{"compound": "reaction NbF5(g) + 9/2 SiH3N(CH3)2(g) → NbSi2(s) + 9/2 CH3NCH2(g) + 5/2 SiF2(g) + 9 H2(g)", "method": "ωB97M-V with measured sublimation enthalpies and rev-vdW-DF2's formation energy of the solid", "remark": "this method missed its lab check", "298 K reaction enthalpy [eV]": 5.28}
{"compound": "the reaction Ti(N(CH3)2)2Cl2(g) + 2 SiCl4(g) + 4 H2(g) → TiSi2(s) + 2 CH3NCH2(g) + 10 HCl(g)", "method": "CCSD(T) with measured sublimation enthalpies and rev-vdW-DF2's formation energy of the solid", "298 K reaction enthalpy [eV]": 9.65}
{"compound": "reaction [RhCl(CO)2]2(g) + SiHCl3(g) + 2 H2(g) → Rh2Si(s) + 4 CO(g) + 5 HCl(g)", "method": "ωB97M(2) with measured sublimation enthalpies and rev-vdW-DF2's formation energy of the solid", "remark": "the same calculation in ωB97M-V missed its lab check", "298 K reaction enthalpy [eV]": 2.26}
{"compound": "reaction Rh(acac)(CO)2(g) + 5/2 H2(g) → Rh(s) + 4 CO(g) + 3 CH4(g)", "system": "acac: acetylacetonate", "method": "ωB97M(2) with measured sublimation enthalpies", "remark": "the same calculation in ωB97M-V missed its lab check", "298 K reaction enthalpy [eV]": -0.10}
{"compound": "the reaction Rh(acac)(CO)2(g) + AlI3(g) + 1/2 H2(g) → RhAl(s) + CH3CCC(CH3)O(g) + 2 CO(g) + 3/2 I2(g) + H2O(g)", "system": "acac: acetylacetonate", "method": "CCSD(T) with measured sublimation enthalpies and rev-vdW-DF2's formation energy of the solid", "298 K reaction enthalpy [eV]": 3.19}
{"compound": "reaction TaCp(CO)4(g) + 2/3 Si3H8(g) → TaSi2(s) + 5/2 C2H4(g) + 4 CO(g) + 1/6 H2(g)", "method": "ωB97M(2) with measured sublimation enthalpies and rev-vdW-DF2's formation energy of the solid", "remark": "the same calculation in ωB97M-V missed its lab check", "298 K reaction enthalpy [eV]": 0.95}
{"compound": "the reaction Ir(acac)3(g) + 21/2 O2(g) → Ir(s) + 9 CO2(g) + 6 CO(g) + 15/2 H2(g) + 3 H2O(g)", "system": "acac: acetylacetonate", "method": "ωB97M-V with measured sublimation enthalpies", "remark": "this method missed its lab check", "298 K reaction enthalpy [eV]": -38.55}
{"compound": "reaction Co(Me-amd)2(g) → Co(s) + 2 CH3NC(CH3)NCH2(g) + H2(g)", "system": "Me-amd: N,N'-dimethylacetamidinate", "method": "ωB97M-V with measured sublimation enthalpies", "remark": "this method missed its lab check", "298 K reaction enthalpy [eV]": 1.49}
{"compound": "reaction MoH2Cp2(g) + 6 O3(g) → Mo(s) + 8 CO2(g) + 2 CO(g) + 6 H2(g)", "method": "ωB97M-V with measured sublimation enthalpies", "remark": "this method missed its lab check", "298 K reaction enthalpy [eV]": -48.39}
{"compound": "reaction 2 Rh(acac)(CO)2(g) + 11 AlH3(N(CH3)3)(g) → Rh2Al9(s) + 2 AlH2(acac)(g) + 11 N(CH3)3(g) + 4 CO(g) + 29/2 H2(g)", "system": "acac: acetylacetonate", "method": "CCSD(T) with measured sublimation enthalpies and rev-vdW-DF2's formation energy of the solid", "298 K reaction enthalpy [eV]": -5.96}
{"compound": "MoI₄(g) + 3 SiH₃N(CH₃)₂(g) → MoSi₂(s) + SiI₄(g) + 3 HN(CH₃)₂(g) + 3 H₂(g)", "method": "CCSD(T) with measured sublimation enthalpies and rev-vdW-DF2's formation energy of the solid", "298 K reaction enthalpy [eV]": -3.43}
{"compound": "reaction 2 TaI5(g) + 11 [Al(CH3)2Cl]2(g) → Ta2Al(s) + 10 Al(CH3)2I(g) + 11 Al(CH3)Cl2(g) + 13 CH3(g)", "method": "ωB97M-V with measured sublimation enthalpies and rev-vdW-DF2's formation energy of the solid", "remark": "this method missed its lab check", "298 K reaction enthalpy [eV]": 32.63}
{"compound": "Ru(s) formation from Ru(CO)₅(g) and 5 O₃(g) with 5 CO₂(g) and 5 O₂(g) as by-products", "method": "ωB97M(2) with measured sublimation enthalpies", "remark": "the same calculation in ωB97M-V missed its lab check", "298 K reaction enthalpy [eV]": -21.49}
{"compound": "reaction Pt(CH2CHCH2)2(g) + SiH4(g) → PtSi(s) + 2 CH3CHCH2(g) + H2(g)", "method": "ωB97M(2) with measured sublimation enthalpies and rev-vdW-DF2's formation energy of the solid", "remark": "the same calculation in ωB97M-V missed its lab check", "298 K reaction enthalpy [eV]": -3.33}
{"compound": "the reaction RhH(PF3)4(g) + SiH2Cl2(g) → RhSi(s) + 4 PF3(g) + 1/2 H2(g) + 2 HCl(g)", "method": "ωB97M-V with measured sublimation enthalpies and rev-vdW-DF2's formation energy of the solid", "remark": "this method missed its lab check", "298 K reaction enthalpy [eV]": 1.33}
{"compound": "the reaction Ir(acac)(CO)2(g) + AlH(CH3)2(g) → IrAl(s) + CH3C(O)CHCCH2(g) + 1/3 CH3CCH(g) + 3 CO(g) + 10/3 H2(g)", "system": "acac: acetylacetonate", "method": "ωB97M(2) with measured sublimation enthalpies and rev-vdW-DF2's formation energy of the solid", "remark": "the same calculation in ωB97M-V missed its lab check", "298 K reaction enthalpy [eV]": 3.26}